compound	space group	case	method	result
Sr2CuO4	I4/mmm	+3% uniaxial strain along [001], other dimensions held	LDA	average nearest-neighbor distance ⟨d_NN⟩ 2.090 Å; minimum first-shell distance around Cu 1.896 Å; maximum first-shell bond length around copper 1.933 Å
ordered Si1.5Ge1.5N4	Pm, monoclinic	(010)-plane biaxial strain: +2.25%, cell clamped out of plane	GGA-PBEsol	average nearest-neighbor distance ⟨d_NN⟩ 1.793 Å; minimum first-shell distance around Si 1.754 Å; maximum first-shell bond length around silicon 1.795 Å
Li6S2HI	C2	+3% biaxial strain in the (001) plane, other dimensions held	GGA-PBEsol	average nearest-neighbor distance ⟨d_NN⟩ 2.256 Å; minimum first-shell distance around H 1.892 Å; maximum first-shell bond length around hydrogen 1.911 Å
PbZrO3	P4mm	-2.25% biaxial strain in the (001) plane, other dimensions held	GGA-PBE	average nearest-neighbor distance ⟨d_NN⟩ 2.129 Å; minimum first-shell distance around O 1.974 Å; maximum first-shell bond length around oxygen 2.069 Å
TiNbCo4	Pmma, orthorhombic	(010)-plane biaxial strain: +2.4%, cell clamped out of plane	GGA-PBEsol	average nearest-neighbor distance ⟨d_NN⟩ 2.485 Å; minimum first-shell distance around Nb 2.759 Å; maximum first-shell bond length around niobium 2.946 Å
FeCoNi2B4	Pm, monoclinic	-3.6% strain along [100], no Poisson relaxation	GGA-PBE	average nearest-neighbor distance ⟨d_NN⟩ 1.918 Å; minimum first-shell distance around B 1.776 Å; maximum first-shell bond length around boron 1.803 Å
ordered Mg0.5Zn0.5Se	P3m1, trigonal	+2.25% strain along [0001], no Poisson relaxation	GGA-PBEsol	average nearest-neighbor distance ⟨d_NN⟩ 2.494 Å; minimum first-shell distance around Zn 2.468 Å; maximum first-shell bond length around zinc 2.496 Å
CaTaO3	I4/mcm, tetragonal	lattice fixed to that of CaRuO3	GGA-PBE	average nearest-neighbor distance ⟨d_NN⟩ 2.076 Å; mean Ta-site bond distance (CN = 6) 1.990 Å
AlIn2Ga3As6	Cm	+3.6% shear strain between [001] and [010]	GGA-PBEsol	average nearest-neighbor distance ⟨d_NN⟩ 2.472 Å; minimum first-shell distance around As 2.415 Å; maximum first-shell bond length around arsenic 2.618 Å
CoAs2	P21/c	+3% shear strain between [010] and [001]	GGA-PBEsol	average nearest-neighbor distance ⟨d_NN⟩ 2.307 Å; minimum first-shell distance around As 2.274 Å; maximum first-shell bond length around arsenic 2.494 Å
TlVP2Br2	P-6m2, hexagonal	lattice fixed to that of InVP2Br2	PBE+D3(BJ)	average nearest-neighbor distance ⟨d_NN⟩ 2.667 Å; mean Tl-site bond distance (CN = 6) 3.028 Å
cubic diamond (C)	-	+3.6% shear, axes [110] and [001]	GGA-PBEsol	average nearest-neighbor distance ⟨d_NN⟩ 1.517 Å; minimum first-shell distance around C 1.517 Å; maximum first-shell bond length around carbon 1.562 Å